DFT results

With HSE06, we obtain for Cl substituting for Te (next to 1 Cd and 3 Hg) in Cd3Hg2SeTe4 in R3m (1 in 16) a calculated largest energy gap near the Fermi level of 0.471 eV and a calculated electronic gap between occupied and empty levels of 0.000 eV.